1. Ti<sub>9</sub>Fe<sub>4</sub>Ir<sub>3</sub>Bi<sub>2</sub> in P4mm: DFT-r2SCAN volumetric mass density 9.24 g/cm³, crystal binding energy relative to isolated atoms 5.28 eV atom⁻¹, N(E<sub>F</sub>) 0.56 per eV per atom
2. TiRu<sub>4</sub>Ga<sub>5</sub> in P4/nmm: DFT-r2SCAN bulk modulus K 196 GPa
3. MgInSbTe in Pmn2<sub>1</sub>: r2SCAN+rVV10 volumetric mass density 4.72 g/cm³, signed distance to the hull of all other phases (positive above) 51 meV atom⁻¹, crystal binding energy relative to isolated atoms 3.00 eV atom⁻¹
4. ZnH4As2O8 in I-42d: DFT-r2SCAN formation energy -1.23 eV atom⁻¹
5. Na17CaMg18RhBi17 in P4mm: r2SCAN+rVV10 bulk modulus K 28 GPa
6. MgSi<sub>30</sub>As<sub>34</sub> in C2/m: DFT-HSE06 calculated minimum direct energy gap 0.85 eV
7. (011) Hf<sub>2</sub>Pt<sub>2</sub>SnGe surface in Pmn2<sub>1</sub>: r2SCAN+rVV10 surface formation energy 1.77 J m⁻²
8. (001) Mg<sub>2</sub>OS surface in Pmmn: DFT-r2SCAN IP 5.45 eV
9. CuCr<sub>2</sub>N<sub>3</sub> in R-3m: DFT-r2SCAN V/N 9.9 Å³ per atom
10. LaYAl<sub>2</sub>O<sub>6</sub> in Pmn2<sub>1</sub>: DFT-HSE06 calculated minimum direct energy gap 6.24 eV
11. ZnBeSi<sub>2</sub>N<sub>4</sub> in I-4: DFT-r2SCAN V/N 9.3 Å³ per atom
12. BaBe<sub>3</sub>O<sub>4</sub> in P-62c, neutral vacancy on the beryllium sublattice: DFT-r2SCAN change in net magnetic moment per vacancy 2 μB
13. anti-K2NiF4-type Ca<sub>4</sub>P<sub>2</sub>O: DFT-r2SCAN net magnetic moment μ 0.00 μB per atom
14. (001) Sr<sub>3</sub>NiCu<sub>2</sub> surface in Pnma, ISPIN = 1: DFT-r2SCAN E<sub>vac</sub> − E<sub>F</sub> 2.45 eV
15. V<sub>5</sub>B<sub>6</sub> in I4<sub>1</sub>/amd: revTPSS V/N 8.6 Å³ per atom
16. (10-1) Sr<sub>2</sub>Ca<sub>3</sub>LaCu<sub>2</sub>Zn<sub>4</sub>Si<sub>6</sub> surface in C2/m: DFT-r2SCAN surface formation energy 0.97 J m⁻²
17. Y4Ni17Ru3 in P-62m: DFT-r2SCAN V/N 13.7 Å³ per atom
18. (011) Ba<sub>3</sub>SrSn<sub>2</sub>RuO<sub>10</sub> surface in Cmc2<sub>1</sub>: DFT-r2SCAN (remark: may be polar) surface formation energy 0.78 J m⁻²
19. (010) CuHgSiPS<sub>2</sub> surface in C222<sub>1</sub>: DFT-r2SCAN IP 5.37 eV
20. Al2SeO6 in P42/mnm: DFT-HSE06 V/N 8.8 Å³ per atom
21. Ag<sub>2</sub>PbMgS<sub>4</sub> in I-4: r2SCAN+rVV10 shear elastic modulus 12 GPa, Young's modulus (Y) 34 GPa
22. La<sub>3</sub>CSb in Cmmm: DFT-r2SCAN formation energy -0.71 eV atom⁻¹
23. LuYO<sub>3</sub> in R-3, face: (0 1 2), atoms: as cut: a search for surface states (r2SCAN) calculated total in-gap energy width of surface states 1.76 eV, calculated in-gap extent of occupied surface states above the bulk VBM 0.77 eV, calculated extent of unoccupied surface states into the band gap 0.98 eV
24. Ti13Pt19N6 in Pm-3m: DFT-r2SCAN volumetric mass density 14.22 g/cm³, signed distance to the hull of all other phases (positive above) 199 meV atom⁻¹, crystal binding energy relative to isolated atoms 6.25 eV atom⁻¹, N(E<sub>F</sub>) 0.67 per eV per atom